6H-silicon carbide, initial space group P63mc, form 2
functional: LDA
E − EZB: -1.08 meV per atom